DFT results

Within MACE-MPA-0 (machine-learned potential), Co6Ru (C2/m) is found to have a ΔEf of 0.10 eV atom⁻¹.
Within MACE-MPA-0 (machine-learned potential), wurtz-stannite AgCd2GaS4 (-4.5% biaxial strain parallel to (001)) is found to have an elastic strain energy of 28.75 meV atom⁻¹ and a half-trace of the in-plane stress tensor (compression negative) of -4.256 GPa.
Within PBEsol, AgFeSnSe4 (Imma) (+1% biaxial strain in the (001) plane) is found to have a lattice parameter a of 7.421 Å, a unit cell dimension b of 7.799 Å, a c lattice constant of 10.71 Å, a crystallographic density Dx of 6.409 g cm⁻³, an average nearest-neighbor distance ⟨dNN⟩ of 2.468 Å and a shortest Ag–neighbor distance in the first coordination shell of 2.583 Å.
Within PBEsol, NbMnAl (P63/mmc) (antiferromagnetic order between adjacent (11-20) planes) is found to have an electronic density of states near the Fermi level (within about 0.4 eV) of 0.831 states/eV per atom, a highest spin magnetic moment among all atomic sites of 2.140 Bohr magnetons and a total energy relative to the ferromagnetically initialized calculation of 91.17 meV per Mn atom.
Within PBEsol, ZrRh3B (Pm-3m) is found to have a mean atomic volume of 13.7 Å³ per atom.
NbV2Sn6 (C222) was studied in PET-OMat-S (machine-learned potential), where its mean atomic volume equals 20.3 Å³ per atom.
Within r2SCAN, Ni4Co2AuIn3 (Pm) (under biaxial strain of +1.5% in the (001) plane, other dimensions fixed) is found to have a total magnetic moment per atom of 0.49 Bohr magnetons per atom.
Within PBEsol, Mn3Fe3Pt2Ni2 (P4mm) (at p = 3 GPa) is found to have a theoretical energy gap of 0.00 eV.
Nb2Rh2AlSb (I-42d) was studied in TPSSh, where its theoretical energy gap equals 0.71 eV.
Ni5ZnAl2 (Cmmm) was studied in PET-OMat-S (machine-learned potential) (remark: without LO-TO splitting), where its highest Γ-point phonon frequency equals 328 1/cm.
Within RPA@r2SCAN, SrNa2S2 (I4/mmm) (remark: doubtful: it includes the strain energy of another functional's geometry) is found to have a ΔEf of -1.59 eV atom⁻¹.
Within PET-OMat-S (machine-learned potential), Ca2RuBiO6 (C2/m) (remark: without LO-TO splitting) is found to have a highest Γ-point phonon frequency of 658 1/cm.